DFT results

r2SCAN gives Na2C2 (space group P42/mnm) a magnetic moment of 0.00 Bohr magnetons per atom. r2SCAN predicts that CrB2O6 (space group I-42m) has a magnetic moment of 0.00 Bohr magnetons per atom. r2SCAN predicts that Ni6H (space group R-3) has a magnetic moment of 0.54 Bohr magnetons per atom. r2SCAN predicts that rhombohedral antimony triselenide has a magnetic moment of 0.00 Bohr magnetons per atom.